Simulation summary

YNiSi3 (space group Cmmm) was studied in r²SCAN (remark: In frozen waves, with the same functional and other k-points, the mode nearest to the one at 66 cm⁻¹ lies at 78, so that frequency is doubtful), where its percent a-axis strain at 1% volumetric strain equals 0.35, its per cent change in b-axis length for a unit-cell volume change of 1 per cent equals 0.23 and its per cent change in c-axis length for a unit-cell volume change of 1 per cent equals 0.42. ordered CuIn0.5Ga0.5O2 (space group P-3m1, No. 164) was studied in r²SCAN, where its percent a-axis strain at 1% volumetric strain equals 0.45 and its per cent change in c-axis length for a unit-cell volume change of 1 per cent equals 0.10. Within r²SCAN, α-Ba2P2O7 is found to have a percent a-axis strain at 1% volumetric strain of 0.27, a per cent change in b-axis length for a unit-cell volume change of 1 per cent of 0.33 and a per cent change in c-axis length for a unit-cell volume change of 1 per cent of 0.40. Ag2InGaSe4 (space group I-4) was studied in r²SCAN+rVV10, where its percent a-axis strain at 1% volumetric strain equals 0.29 and its per cent change in c-axis length for a unit-cell volume change of 1 per cent equals 0.42. Within r²SCAN, delafossite CuGaO2 is found to have a percent a-axis strain at 1% volumetric strain of 0.43 and a per cent change in c-axis length for a unit-cell volume change of 1 per cent of 0.15. O6 Ta2 V1 (space group P42/mnm, No. 136) was studied in r²SCAN+U, where its percent a-axis strain at 1% volumetric strain equals 0.37 and its per cent change in c-axis length for a unit-cell volume change of 1 per cent equals 0.27. Within r²SCAN+U, Ag2 Ni1 O2 (space group R-3m, No. 166) (remark: In frozen waves, with the same functional and other k-points, the mode nearest to the one at 239 cm⁻¹ lies at 228, so that frequency is doubtful) is found to have a percent a-axis strain at 1% volumetric strain of 0.36 and a per cent change in c-axis length for a unit-cell volume change of 1 per cent of 0.28. In1 O3 Sc1 (space group R-3, No. 148) was studied in r²SCAN, where its percent a-axis strain at 1% volumetric strain equals 0.27 and its per cent change in c-axis length for a unit-cell volume change of 1 per cent equals 0.47. Within r²SCAN, Mn2 Si2 Y1 (space group I4/mmm, No. 139) is found to have a percent a-axis strain at 1% volumetric strain of 0.32 and a per cent change in c-axis length for a unit-cell volume change of 1 per cent of 0.37. Within r²SCAN, O7 P2 Ru1 (space group P-1, No. 2) is found to have a percent a-axis strain at 1% volumetric strain of 0.27, a per cent change in b-axis length for a unit-cell volume change of 1 per cent of 0.23 and a per cent change in c-axis length for a unit-cell volume change of 1 per cent of 0.29. Within r²SCAN+rVV10, Ag1 Al1 Ge1 Se4 (space group I-4, No. 82) is found to have a percent a-axis strain at 1% volumetric strain of 0.40 and a per cent change in c-axis length for a unit-cell volume change of 1 per cent of 0.20. Within r²SCAN, Pt1 S1 Sn1 (space group Pca21, No. 29) is found to have a percent a-axis strain at 1% volumetric strain of 0.34, a per cent change in b-axis length for a unit-cell volume change of 1 per cent of 0.32 and a per cent change in c-axis length for a unit-cell volume change of 1 per cent of 0.34. P4 Re3 (space group C2/m, No. 12) was studied in r²SCAN, where its percent a-axis strain at 1% volumetric strain equals 0.31, its per cent change in b-axis length for a unit-cell volume change of 1 per cent equals 0.41 and its per cent change in c-axis length for a unit-cell volume change of 1 per cent equals 0.28. Cu1 Sn1 Tm1 (space group P63/mmc, No. 194) was studied in r²SCAN, where its percent a-axis strain at 1% volumetric strain equals 0.18 and its per cent change in c-axis length for a unit-cell volume change of 1 per cent equals 0.63. Within r²SCAN+rVV10, Cd1 Ga4 S1 Sb4 (space group R3m, No. 160) is found to have a percent a-axis strain at 1% volumetric strain of 0.34 and a per cent change in c-axis length for a unit-cell volume change of 1 per cent of 0.32. Within r²SCAN, Co1 Ga3 (space group P42/mnm, No. 136) is found to have a percent a-axis strain at 1% volumetric strain of 0.27 and a per cent change in c-axis length for a unit-cell volume change of 1 per cent of 0.45.